Calculated properties

With PBEsol, we obtain for Si: silicon with 1 Al and 1 F added, in charge state +1, structure 38318f an E − E_start of -0.49 eV.